First-principles data

Crystal; Symmetry; Theory; Calculated band gap [eV]
K2CdPb; Cmcm, orthorhombic; HSE06; 0.19